Calculated properties

aluminum nitride, Al-site Cr, charge +1, spin 1, about C3v symmetry | hybrid DFT (HSE06) | total aluminum spin population 0.06 electrons | total chromium spin population 2.00 electrons | total nitrogen spin population -0.06 electrons